First-principles data

We ran HISS on neutral H at an interstitial site in Cu3 Zr5 (P4/mmm, tetragonal) (32-atom cell) (remark: doubtful: the cells may differ in a second way, such as a distortion that only some of them made, so their differences needn't come from the stated change) and found that its DOS near E_F (about ±0.4 eV) is 0.593 states/eV per atom. We ran HISS on an Ag2 Ca1 F8 Ge1(010) slab (Cmmm, orthorhombic) (11.4 Å film) and found that its calculated min. direct gap is 4.917 eV. We ran HSE06 hybrid DFT on N substituting for C in Sc3C2 (P-3m1) (1 in 14) and found that its substitutional energy is -3.0 eV. We ran DFT-LDA on a film with its surfaces parallel to the (110) planes of Al1 Ni1 Sc2 (about 9 Å thick) and found that its electron work function is 3.4 eV. We ran WC on ordered Ta0.25Nb0.75B (Pm-3m, cubic) (remark: doubtful: it includes the strain energy of another functional's geometry) and found that its formation enthalpy is -0.6 eV per atom. When Te-site P (site 2 of 5) in Cd2 Pb5 Se2 Te5 (Cm, monoclinic) (1 in 15) is calculated with r2SCAN meta-GGA (remark: doubtful: it includes the strain energy of another functional's geometry), the substitutional energy is 1.5 eV. We ran r2SCAN meta-GGA on the (100) surface of LaRhNP (P4/nmm) (3.9 Å film) and found that its ionization energy is 3.0 eV. We ran r2SCAN meta-GGA on a film with its surfaces parallel to the (001) planes of Mo1 Ta4 (about 8 Å thick ({100} on the underlying cubic axes)) and found that its electron work function is 4.0 eV. When Ca-site Ag in Ca1 Cl1 Fe1 O2 (C2/m, monoclinic) (1 in 6) is calculated with r2SCAN meta-GGA (remark: not the ground state), the net μ_spin per cell is 29 μ_B and the maximum local spin moment is 3.919 μ_B. We ran DFT (PBEsol) on 2H-SrNiO3 and found that its hole eff. mass (directional harmonic avg.) is 3.223 m_0. When a Ca1 Ir1 Ni1 P2(100) slab (I-4m2, tetragonal) (3.9 Å film) is calculated with DFT (PBEsol), the electron work function is 3.9 eV. When a neutral vacant N site in C1 Mo1 N1 Ti1 (P3, trigonal) (36-atom cell, from the pure elements) is calculated with r2SCAN meta-GGA, the defect formation energy is 2.1 eV. When the (110) surface of ZrAg4 (I4/m) (9.2 Å film) is calculated with v2-sregTM, the electron work function is 4.5 eV. We ran r2SCAN meta-GGA on Ba3 Ca2 Mg2 Sr1 (Immm, orthorhombic) and found that its calculated E_g is 0.0 eV. We ran DFT (PBEsol) on a film with its surfaces parallel to the (101) planes of La1 Ru2 Sb2 (about 8 Å thick (on the ordered crystal's own axes), with As for the outermost Sb) and found that its electron work function is 4.6 eV. We ran r2SCAN meta-GGA on Mo substituting for Fe in rhombohedral BiFeO3 (R3c) (1 in 6) and found that its calculated max. energy gap near E_F is 1.304 eV and its calculated energy separation between the highest filled and lowest empty states is 0.220 eV. We ran DFT (PBEsol) on the (0001) surface of AgSnCl3 (R-3) (12.0 Å film) and found that its ionization energy is 6.5 eV. When a neutral Se-on-Mo antisite (next to 4 Se and 2 Te) in WMo3Se7Te (Pm) (24-atom cell, from the pure elements) is calculated with r2SCAN+rVV10, the defect formation energy is 4.8 eV. When Bi3 Pd4 (I4/mmm, tetragonal) is calculated with MACE-MPA-0 (machine-learned potential), the lowest zone-center optical phonon frequency (negative if imaginary) is 31.44 cm^-1. When N-site Ge (5-fold site) in Cs1 H6 Li2 N3 (Cmcm, orthorhombic) (1 in 12) is calculated with PBEsol+SOC, the net μ_spin per cell is 0.999 μ_B, the maximum local spin moment is 0.307 μ_B and the largest single-atom μ_orb (magnitude) is 0.000 μ_B. When the (10-10) surface of Po (R-3m) (12.4 Å film) is calculated with SG4, the γ_surf is 0.3 J/m^2. When the (11-20) surface of MgAuP (P3m1) (4.1 Å film) is calculated with HISS+SOC, the calculated E_g is 1.7 eV. We ran MS-PBEl on Pb substituting for Ga in LaGa2 (Fd-3m) (25% Pb) and found that its DOS near E_F (about ±0.4 eV) is 0.495 states/eV per atom. When the (101) surface of Ti2V2Mn (I4/mmm) (11.8 Å film) is calculated with MACE-MPA-0 (machine-learned potential), the γ_surf is 2.3 J/m^2.